We ran HSE03 on Ni_Si in CaF2-type cobalt disilicide (site fraction 1/32) and found that its DOS within ~0.4 eV of EF is 0.320 states/eV per atom. We ran WC on monoclinic BaCu4P2 (P2/m) and found that its DOS within ~0.4 eV of EF is 0.349 states/eV per atom.